Calculated properties

[r2SCAN] NiPt2P6 (space group P-3): density = 7.82 g/cm³, energy above competing phases = 23 meV/atom, cohesive energy = 4.69 eV/atom
[r2SCAN] LaMoN3 (space group C2/c): density = 5.63 g/cm³, energy above competing phases = -9 meV/atom, cohesive energy = 5.88 eV/atom
[r2SCAN+rVV10] zircon-type HoVO4: density = 5.97 g/cm³, energy above competing phases = -188 meV/atom
[r2SCAN+rVV10] Li5Ga2SbSe8 (space group P-42m): density = 4.10 g/cm³, energy above competing phases = 33 meV/atom, cohesive energy = 3.35 eV/atom
[r2SCAN] Ba24AuIn16P31 (space group P1): density = 4.76 g/cm³, energy above competing phases = 19 meV/atom, cohesive energy = 3.72 eV/atom
[r2SCAN] Laves phase Ti2Ni3Si: density = 6.71 g/cm³, energy above competing phases = 19 meV/atom, cohesive energy = 5.30 eV/atom, states at Fermi level = 0.86 per eV per atom
[r2SCAN] Cs27Ga11Te10 (space group P3): density = 4.07 g/cm³, energy above competing phases = 24 meV/atom, cohesive energy = 2.34 eV/atom
[r2SCAN] SmBiO3 (space group Ibca), nonmagnetic calculation: density = 8.08 g/cm³